Ti(CH3)Cl2 on the Si/Ti-terminated C54 TiSi2(131) surface (a < b < c setting) by r²SCAN+rVV10//rev-vdW-DF2 (remark: the same calculation in rev-vdW-DF2 missed its lab check) => formation energy relative to Ti(s), CH4(g), HCl(g) and H2(g) -5.32 eV
nickel disilicide (Fm-3m, no. 225), scandium atom occupying a nickel lattice site by DFT (r2SCAN) (remark: not checked against measurements) => isotropic elastic dipole (positive for lattice expansion) 22.5 eV
N2 adsorbed on Ru(10-15) by RPBE//rev-vdW-DF2 (remark: the same calculation in rev-vdW-DF2 missed its lab check) => adsorbate binding energy (negative = attractive) -0.12 eV, energy of formation from NH3(g) and H2(g) 1.49 eV
HCl adsorbed on bare θ-TaN(0001), ending in Ta, coverage 1.12 per nm², intact by vdW-DF2 (remark: the same calculation in r2SCAN+rVV10 missed its lab check; the surface is metastable, as it has a lower form; at best metastable, as a reacted form is lower in r2SCAN+rVV10) => electronic adsorption energy ΔE_ads, exothermic negative -0.15 eV
In-Zn-O in the amorphous phase (In:Zn at. ratio 5:1), O atom (bonded to 3 In; 2.99 Å from the defect) at interstitial H (charge -1; as H on metal; nearest metals In at 1.9 Å, In at 1.9 Å, Zn at 2.8 Å, Zn at 2.9 Å and In at 3.1 Å) by DFT (r2SCAN) (remark: not checked against measurements; a learned potential made the glass; usually not the lowest form at this charge; includes a lasting rearrangement of the glass; without the cell's charged background, about 0.2 eV higher per unit of positive charge; with the core hole its sign may differ) => O 1s BE shift (initial state only) vs. mean O BE of the defect-free film -0.15 eV, O 1s binding energy shift without final-state effects, relative to the same atom in the absence of the defect -0.09 eV
fluorinated α-Al2O3(0001), with 15.3 F per nm², ligand transfer F* + HBr → Br* + HF, which hands Br to a top Al atom (originally bonded to 3 O and 3 F), 1.37 nm² cell by ωB97M-V//r²SCAN+rVV10 (remark: r2SCAN+rVV10 missed its lab check on barriers; a lower path may exist) => Ea from the adsorbed state 3.49 eV, ΔETS (relative to the separated reactants) 3.34 eV, Ea,reverse relative to an intermediate 2.15 eV, overall energy barrier, desorption included (largest energy rise from any state to any later state) 3.49 eV
amorphous mixed oxide of indium, gallium and zinc in the atomic proportions 2:3:1, In atom (bonded to 6 O; 3.99 Å from the defect) at interstitial H (charge -1; as a hydroxyl; nearest metals Ga at 2.3 Å, Ga at 2.4 Å, Ga at 2.5 Å, In at 2.5 Å and In at 2.8 Å) by HSE06 on r²SCAN geometries (remark: such values missed their lab check, which had only other elements; a learned potential made the glass; it may ionize in a larger cell; metals trap two of the electrons, and in HSE06 such forms are almost never as stable as charge +1; the sign means little, as η is near 1) => C_Q(¹¹⁵In) 133 MHz
amorphous InGaZnO4 of low density (5.24 g/cm³), O atom (bonded to 1 In and 2 Ga; 3.07 Å from the defect) at interstitial H (charge -1; as H on metal; nearest metals In at 1.8 Å, In at 1.9 Å, Zn at 2.6 Å, Ga at 2.8 Å and In at 3.4 Å) by DFT (r2SCAN) (remark: not checked against measurements; a learned potential made the glass; usually not the lowest form at this charge; includes a lasting rearrangement of the glass; without the cell's charged background, about 0.2 eV higher per unit of positive charge; with the core hole its sign may differ) => O 1s BE shift (initial state only) vs. mean O BE of the defect-free film -0.62 eV, O 1s binding energy shift without final-state effects, relative to the same atom in the absence of the defect -0.02 eV